DFT results

formula  space group  theory  remark  cation-site adsorption energy of CO relative to that of H₂O [eV]  H₂O adsorption energy at a metal or metalloid cation site [eV]
(010)-oriented monoclinic LuMoO₄ surface  #15  r²SCAN+rVV10  with the H2O split  0.70  -1.22